According to r²SCAN, L12 GeNi3 has a shear modulus of 99 GPa and a Young's modulus of 256 GPa.